Simulation summary

* ruthenium molybdenum selenide RuMo7Se16 in P1, non-spin-polarized: r2SCAN+rVV10 volume 20.7 Å³/atom